Calculated properties

AgO6TaW in #163 by DFT (r2SCAN) → distance to the next valence band 0.12 eV
KMg6(P3O10)(P2O7)2 in P21/m by DFT (r2SCAN) → distance to the next valence band 0.00 eV
BaCaCdP2 in #36 by r²SCAN+rVV10 → distance to the next valence band 0.00 eV
K3Hg2ZnF9 in P-3m1 by DFT (r2SCAN) → distance to the next valence band 0.00 eV
K3HBr2 in P-3m1 by r²SCAN+rVV10 → distance to the next valence band 1.46 eV
Cl8Pb2RbY in #10 by r²SCAN+rVV10 → distance to the next valence band 0.11 eV
PmSe4Tl2Y in #10 by r²SCAN+rVV10 → distance to the next valence band 0.92 eV
Mg3O(OH)4 in P-3m1 by r²SCAN+rVV10 → distance to the next valence band 0.00 eV
vacancy-ordered double perovskite Br6Cs2Te by r²SCAN+rVV10 → distance to the next valence band 0.47 eV
S3Sb2 in #166 by r²SCAN+rVV10 → distance to the next valence band 1.25 eV
FLaO4Se in #12 by DFT (r2SCAN) → distance to the next valence band 0.09 eV
C11H4F3NS in #2 by r²SCAN+rVV10 → distance to the next valence band 0.06 eV
Cl2CsLaTe in #63 by r²SCAN+rVV10 → distance to the next valence band 0.00 eV
NH4CaBr3 in Pnma by r²SCAN+rVV10 → distance to the next valence band 0.00 eV
CsF6NaPb in #149 by DFT (r2SCAN) → distance to the next valence band 0.00 eV
LiScPdSn in F-43m by DFT (r2SCAN) → distance to the next valence band 0.20 eV